DFT results

## bare Ru(0001) vs. bare amorphous Al2O3, initial uptake of (1-ethyl-1,4-cyclohexadiene)(ethylbenzene)ruthenium with no inhibitor, at 10 Pa precursor
transition-state theory on rev-vdW-DF2//r²SCAN+rVV10 (no better than guessing on published processes) results
remark: this method missed its lab check on sticking probabilities; first steps on ideal surfaces, not a film's selectivity; one patch of a glass that a learned potential made; the limits are for a further step that takes 1 s or no time; this approach missed its lab check on selectivity; uptake on Ru(0001) may be too high; uptake on bare Al2O3 is rough
lower bound on log10 of the Ru(0001)-to-bare-Al2O3 uptake rate ratio (150 °C): 0.0
lower bound on log10 of the Ru(0001)-to-bare-Al2O3 uptake rate ratio (250 °C): 0.0
upper limit of log10[r(Ru(0001))/r(bare Al2O3)] at 150 °C: 8.1
upper limit of log10[r(Ru(0001))/r(bare Al2O3)] at 250 °C: 7.2